Calculated properties

formula & symmetry & system & method & remark & calculated band gap [eV] \\
\hline
In$_3$SeF$_7$ & P3m1 & two-dimensional structure, 2-layer & DFT (LDA) & - & 2.4 \\
LaSc$_5$Al$_4$ & P4/mmm & - & HISS & - & 0.0 \\
Ba6Sr2Pd & Fm-3m & (111) surface, 21.6 Å film & hybrid DFT (HSE06) & - & 0.0 \\
MgSc$_2$Sn$_2$(100) & P4/mbm & film thickness 7.4 Å & hybrid DFT (HSE06) & - & 0.0 \\
Y$_3$Rh$_2$Au$_3$(10-10) & P-62m & film thickness 18.5 Å & HISS & - & 0.0 \\
ZrTeHI & R3m & two-dimensional structure, 4-layer & DFT (LDA) & - & 0.0 \\
PdFeOTe(100) & P4/nmm & film thickness 5.8 Å & hybrid DFT (HSE06) & - & 0.0 \\
BaSrLaFeO$_6$ & F-43m & - & B1WC & not the ground state & 2.0 \\
Ta$_8$AgAu$_3$ & P1 & - & rMS-RPBEl & - & 0.0 \\
Rb$_3$AuI$_2$(100) & I4/mmm & film thickness 7.6 Å & WC & - & 2.6 \\
Ag$_2$AlBSe$_4$ & I-4 & - & HSE03 & - & 2.2 \\
Li$_5$CuO$_4$(100) & P-1 & film thickness 9.9 Å & hybrid DFT (HSE06) & - & 2.8 \\